cesium mercury iodide (Cs2HgI4) in P2_1/m by r²SCAN+rVV10 → Pugh's ductility index (B/G) 2.70, longitudinal elastic wave velocity (vl) 1.81 km/s, shear sound velocity 0.90 km/s, average sound velocity 1.01 km/s, characteristic Debye temperature Θ 83 K, minimum lattice thermal conductivity 0.15 W/(m K)
In(IO3)3 in R-3 by HSE06 → computed smallest valence-to-conduction band separation at the same k-point 4.54 eV, computed fundamental gap including spin–orbit effects 4.45 eV, computed direct gap Eg,dir with spin-orbit coupling included 4.51 eV
yttrium magnesium copper germanide (Y2MgCu3Ge4) in P-4m2 by r²SCAN → lightness (L*) 77, redness (a*) 1, colour coordinate b* 2, metric chroma C*ab 2
Au1 Bi1 C2 Sc4 in P-6m2 by r²SCAN → total spin moment (SOC included) 0.71 μB per formula unit